r2SCAN+rVV10 run on wurtzite AlN(0001) capacitor with shorted RhAl(110) electrodes, 8 cation planes thick, CsCl-type RhAl strained to fit the film, abrupt single-domain model, at the interface that the polarization points toward (remark: not checked against measurements; the electrode is strained by up to 6.4%) finished: area-normalised count of contacts from film aluminum to electrode rhodium = 12.0 per nm², shortest distance from a film aluminum atom to an electrode rhodium atom = 2.52 Å, mean separation of film Al and electrode Rh atoms in contact across the interface = 2.79 Å, contact density N/A for Al(film)–Al(electrode) pairs = 4.8 per nm², min. Al–Al contact length, film to electrode = 2.75 Å, average aluminum–aluminum contact distance between the film and the electrode = 2.79 Å